Q: What does MACE-MPA-0 (machine-learned potential) give for Sc₆ZnCd₄Si (space group Amm2)?
A: The formation energy per atom is -0.3 eV atom⁻¹.